Computed values

Task: estimate the LAK on r²SCAN geometries result for an O atom (neighbours Ga at 1.84 Å (which has 4 O), In at 2.09 Å (5 O), In at 2.13 Å (4 O); 2.38 Å from the defect) at an O vacancy (charge +1; the missing O was bonded to 2 In, 1 Ga and 1 Zn; nearest metals In at 1.8 Å, In at 2.1 Å, Ga at 2.1 Å, Zn at 2.7 Å and In at 3.1 Å) in am-InGaZnO₄ (remark: not checked against measurements; a learned potential made the glass).
Answer: A_iso(¹⁷O) -70.0 MHz, ¹⁷O hyperfine tensor eigenvalue closest to zero -55.0 MHz, oxygen-17 principal hyperfine parameter A of intermediate magnitude -56.0 MHz and ¹⁷O hyperfine principal value (largest in magnitude) -100 MHz